Computed values

formula, space group, case, functional, remark, result
LaNbS4, I41/a, -, GW (G0W0 from PBEsol), -, calculated Eg 2.32 eV
CuAu-I-type MnPd, -, uniaxially strained by +3% along [001], HSEsol, -, calculated Eg 0.00 eV
Ba2SrInC, "P4/mmm, No. 123", -, MACE-MPA-0 (machine-learned potential), doubtful: the cell is unstable against strain in DFT, arithmetic mean of the Voigt and Reuss shear moduli 14.64 GPa; isotropic Young's modulus in the Voigt–Reuss–Hill (VRH) scheme 36.58 GPa; elastic stiffness constant C11 41.97 GPa; elastic stiffness constant C12 15.77 GPa; elastic stiffness constant C13 13.56 GPa; elastic stiffness constant C33 49.40 GPa
1T-silicon ditelluride, -, "(0001) biaxial strain, ε = -1.2%", HSE06 hybrid DFT, doubtful, "near-Fermi-level density of states (DOS, window half-width ≈ 0.2 eV) 0.305 states/eV per atom; average Fermi velocity 6.173 10⁵ m/s"
Mg3Pd3Zn2, "Immm, No. 71", -, HISS, doubtful: it relaxed to a cell whose proportions differ from the given one's by over 8%, calculated Eg 0.00 eV
NbPtAl2, "P4/mmm, No. 123", "[001] axis strained by +1.5%, remaining dimensions unchanged", SevenNet-l3i5 (machine-learned potential), -, minimum optical phonon frequency ω_min at the Γ point (imaginary modes negative) 94.33 cm-1
Cd3Al3Bi3SeS2, "Cm, No. 8", -, PET-OMat-S (machine-learned potential), -, arithmetic mean of the Voigt and Reuss shear moduli 18.96 GPa; isotropic Young's modulus in the Voigt–Reuss–Hill (VRH) scheme 48.98 GPa; Poisson's ratio from the Hill-averaged bulk and shear moduli 0.292; polycrystalline longitudinal elastic wave velocity vl 3.457 km s⁻¹; aggregate shear-wave velocity VS 1.874 km s⁻¹; Debye temperature from elastic constants 199.4 K
EuMn2P2, P-3m1, -, SOGGA, -, formation energy per atom -0.81 eV atom⁻¹
BeMgZn2S4, P-42m, -0.5% biaxial strain in the (100) plane, DD-r2SCANH, -, calculated Eg 4.87 eV
NiRh2Ga3, "P4/mmm, No. 123", -, BLYP, -, volume 14.5 Å^3/atom
In3BP4, "Amm2, No. 38", lattice fixed to that of Ga3BP4, HSE06 hybrid DFT, -, calculated direct band gap 0.811 eV
BaSrICl3, "R3m, No. 160", -, HSE06 hybrid DFT, doubtful: the cell and its end members may not have kept one structure, BaSrCl4–BaSrI4 mixing energy (R-3m endmembers as reference) 11.58 meV/atom
rock salt magnesium selenide, "Fm-3m, No. 225", pressure: 4.5 GPa, WC, -, volume 19.1 Å^3/atom
ZnAlAsS, "R3m, No. 160", lattice fixed to that of ZnAlPS, mBEEF, -, calculated Eg 2.19 eV
copper(II) selenide, "Pmmn, No. 59", -, HSE06+D3(BJ), -, calculated Eg 0.00 eV
ScGaCO, "R-3m, No. 166", lattice fixed to that of ScAlCO, r2SCAN meta-GGA, without LO-TO splitting, highest optical phonon frequency at Γ 696 cm-1
Mg3GeSe4, I-42m, -, DD-r2SCANH, -, calculated direct band gap 3.030 eV
MnNi7, "Fm-3m, No. 225", -, PBEsol+SOC, -, "near-Fermi-level density of states (DOS, window half-width ≈ 0.2 eV) 1.231 states/eV per atom; highest spin magnetic moment among all atomic sites 3.223 Bohr magnetons; largest magnitude of the atomic orbital moment μL 0.065 Bohr magnetons"
CdO, Fm-3m, -, r2SCAN-L, -, "near-Fermi-level density of states (DOS, window half-width ≈ 0.2 eV) 0.180 states/eV per atom; average Fermi velocity 2.035 10⁵ m/s"
InGa3P4, "Pm, No. 6", -, MVS, -, calculated direct band gap 1.915 eV
CsKOsO4, "I-4, No. 82", lattice fixed to that of CsRbOsO4, HISS+SOC, -, calculated Eg 3.21 eV
CdSn3Te4, "P4/mmm, No. 123", -, DFT (PBEsol), -, "near-Fermi-level density of states (DOS, window half-width ≈ 0.2 eV) 0.207 states/eV per atom; arithmetic mean of the Voigt and Reuss shear moduli 24.89 GPa; isotropic Young's modulus in the Voigt–Reuss–Hill (VRH) scheme 63.84 GPa; elastic stiffness constant C11 81.94 GPa; elastic stiffness constant C12 49.32 GPa; elastic stiffness constant C13 15.38 GPa"
InAl3Te4, "P63mc, No. 186", -, PET-MAD-S 1.6+D3(BJ) (machine-learned potential), -, minimum optical phonon frequency ω_min at the Γ point (imaginary modes negative) 11.98 cm-1
MgInCu4, "F-43m, No. 216", -, DFT (PBEsol), -, "near-Fermi-level density of states (DOS, window half-width ≈ 0.2 eV) 0.454 states/eV per atom; Drude plasma energy ħω_p averaged over directions 6.765 eV; bulk resistivity × MFP, directional mean 8.631 10⁻¹⁶ Ω m²"